Compound	Space group	Method	Remark	ω_max(Γ) [1/cm]
CdZn2S2Te	P3m1	PET-OMat-S (machine-learned potential)	without LO-TO splitting	300